DFT results

crystal  space group  case  theory  remark  result
B4 zinc oxide  -  N_i, charge 0, spin 1/2, about Cs symmetry, nucleus: Zn with 1 N at 1.94 Å and 3 O at 1.97 to 1.99 Å, 1.94 Å from the atom with the most spin  HSE  the isotropic part lacks core polarization  isotropic hyperfine coupling constant of ⁶⁷Zn -26.9 MHz; b(⁶⁷Zn) (hyperfine convention A∥ = a + 2b) -1.72 MHz
4H-SiC  P63mc  Cl on C's site next to Sc on Si's site, 4H polytype, charge +2, on the C site with 4 Si at 1.89 Å and the Si site with 4 C at 1.88 to 1.89 Å, atom: C with 3 Si at 1.82 to 1.86 Å and 1 Sc at 2.06 Å, 2.1 Å from the defect  r2SCAN ΔSCF  such values missed their lab check  C 1s BE shift referenced to the same crystallographic site in the pristine host -0.36 eV; C 1s XPS chemical shift vs. the mean of all carbon sites in the defect-free crystal -0.38 eV; C 1s BE shift due to initial-state effects, relative to the same lattice site in the pristine bulk -0.27 eV; final-state contribution to the C 1s core-level shift relative to the same site in the perfect crystal -0.09 eV
HZO  Pc  W_Hf–H_i center, total spin moment of 1 μB in the -2 charge state and 0 μB in the -3 charge state, with a metastable structure in the -2 charge state  r²SCAN  such barriers missed their lab check, and real ones can be far lower  classical barrier for electron capture at charge state -2 (configuration-coordinate diagram) 0.05 eV; Marcus electron-capture barrier, q = -2 0.04 eV
alpha-quartz silica  P3221  Tc_Si, total magnetic moment 4 μB for q = -1 and 3 μB for q = -2  DD-r2SCAN  such values missed their lab check  emission FWHM at 0 K for hole capture in charge state -2 0.57 eV
AlN(10-10), with one NH2 on each top Al and one H on each top N, after replacing 2.2 NH2 per nm² by Br  -  reaction NH2(surface) + 1/2 Br2(g) → Br(surface) + 1/2 N2(g) + H2(g), 0.93 nm² cell  RPBE//r2SCAN+rVV10  not checked against measurements  coverage-averaged reaction energy, 0 → this coverage -0.50 eV
reaction Ru(dmpd)2* → Ru(dmpd)* + dmpd* on Ru(0001) precovered with 1.3 dmpd per nm²  -  1.59 nm² cell, dmpd: 2,4-dimethylpentadienyl  optB88-vdW//rev-vdW-DF2  the same calculation in rev-vdW-DF2 missed its lab check on clean surfaces' barriers; any barrier to entering the layer is left out; the saddle is mainly another motion than the bond's breaking  transition-state energy referenced to the vapour-phase reactant -0.03 eV
non-crystalline In–Ga–Zn oxide with [In]:[Ga]:[Zn] = 2:1:3  -  Ga atom (bonded to 5 O; 3.77 Å from the defect) at interstitial H (charge -1; as a hydroxyl; nearest metals Zn at 2.5 Å, Zn at 2.5 Å, In at 2.7 Å, Ga at 2.7 Å and Zn at 3.2 Å)  r²SCAN  not checked against measurements; a learned potential made the glass; it may ionize in a larger cell; metals trap two of the electrons, and in HSE06 such forms are almost never as stable as charge +1; without the cell's charged background, about 0.2 eV higher per unit of positive charge; with the core hole its sign may differ  initial-state Ga 1s core-level binding energy shift relative to the Ga average in the defect-free film -0.11 eV; initial-state ΔBE(Ga 1s) vs. the same atom without the defect -0.23 eV
non-crystalline In–Ga–Zn oxide with [In]:[Ga]:[Zn] = 3:2:1  -  O atom (bonded to 2 In and 1 Ga; 3.92 Å from the defect) at an O vacancy holding one H (charge -1; as H on metal; the missing O was bonded to 1 In, 1 Ga and 2 Zn; nearest metals Ga at 1.8 Å, Zn at 1.8 Å, In at 2.4 Å, Zn at 2.4 Å and Ga at 2.6 Å)  r²SCAN  such values missed their lab check; a learned potential made the glass; it may ionize in a larger cell; metals trap two of the electrons, and in HSE06 such forms are almost never as stable as charge +1  C_Q (e²qQ/h) of ¹⁷O 3.59 MHz; asymmetry ηQ of the quadrupole coupling tensor 0.40
bcc Mo symmetric tilt Σ9 (221)/[1-10] GB with Ga solute  -  solute on the Mo site 0.8 Å away from the interface plane, boundary area of 0.89 nm² per solute atom  r²SCAN  this method missed its lab check  segregation energy ΔE_seg from a bulk Mo substitutional site (negative if bound) -0.64 eV
Rh(100) with adsorbed CH2CHCCH  -  -  optB88-vdW//rev-vdW-DF2  the same calculation in rev-vdW-DF2 missed its lab check on binding energies  harmonic Gibbs free energy of adsorption at 10 Pa and 200 °C -2.50 eV; harmonic Gibbs free energy of adsorption at 10 Pa and 300 °C -2.20 eV; harmonic Gibbs free energy of adsorption at 10 Pa and 400 °C -1.90 eV
formation of Al(CH3)2* and Cl* from Al(CH3)2Cl* on the Al/Ni-terminated NiAl(110) slab with Al preadsorbed at an areal density of 12.8 nm⁻²  -  A = 0.94 nm²  harmonic transition-state theory on RPBE//rev-vdW-DF2  an adsorbed state may be short-lived; the surface itself rearranges; further bonds break past the saddle  log10 of the site-normalized backward rate constant in s⁻¹ at unit coverages, 300 °C 9.7
beta-Ga2O3  C2/m  Re on Ga's site, on the Ga site with 4 O neighbours at a mean 1.84 Å, net spin 0 μB at charge +4 and 1 μB at charge +3, in a metastable form at charge +3  r²SCAN  one vibration describes it poorly; from an extrapolated curve; such barriers missed their lab check, and real ones can be far lower  classical barrier for electron capture at charge state +4 (configuration-coordinate diagram) 0.76 eV
cubic zinc selenide  -  In_Zn, defect charge +1, concentration 1e20 cm⁻³, carrier-phonon scattering not included  PBEsol (partly with r2SCAN force constants) + T-matrix and Boltzmann transport  the same calculation in r2SCAN missed its lab check on dopants that give free carriers; the defect's scattering is probably a little low  lattice contribution to thermal conductivity at 300 K including boundary scattering with Lb = 20 nm 3.55 W m⁻¹ K⁻¹; lattice contribution to thermal conductivity at 300 K including boundary scattering with Lb = 100 nm 6.95 W m⁻¹ K⁻¹; lattice contribution to thermal conductivity at 300 K including boundary scattering with Lb = 1000 nm 12.0 W m⁻¹ K⁻¹
θ-alumina  -  F_O–V_O center, charge 0, spin 1/2, on the O site with 3 Al at a mean 1.83 Å and the O site with 3 Al at a mean 1.79 Å, about C1 symmetry, nucleus: Al with 3 O at 1.78 to 1.84 Å and 1 Al at 2.46 Å, 2.46 Å from the atom with the most spin  HSE  -  quadrupole coupling constant CQ(²⁷Al) 13.1 MHz; asymmetry of the EFG tensor 0.72; local spin population from Voronoi analysis 0.151 electrons; s-orbital spin population in the atom's PAW sphere 0.029 electrons; net p-electron spin within the atom's projector augmented-wave sphere 0.032 electrons; d-orbital spin population in the atom's PAW sphere 0.012 electrons
transition state of the gas-phase oxidative addition Ir(acac)(CO)2 + H2S → IrH(acac)(SH)(CO)2  -  singlet path; acac: acetylacetonate  ωB97X-D3(BJ)  -  breaking S–H bond length 1.59 angstrom; Mayer bond order (MBO) of the S–H bond being broken 0.55; Ir···S separation in the nascent bond 2.50 angstrom; Ir–S Mayer bond order (forming bond) 0.56; Ir···H separation in the nascent bond 1.73 angstrom; Ir–H Mayer bond order (forming bond) 0.43
gallium antimonide  F-43m  interstitial Cu at the Ga core of the 90° Shockley partial, Burgers vector 1/6⟨112⟩, line along ⟨110⟩, glide plane (111), core structure: glide set, with the double-period reconstruction, one defect per 17.3 Å of line  dielectric-dependent r2SCAN hybrid on r2SCAN geometries  the same calculation in r2SCAN missed its lab check in Si; includes the potential of a charged line, which depends on the cell; an electronic state is unsure  Eb to the dislocation (q = +1, Eb > 0 attractive) 0.74 eV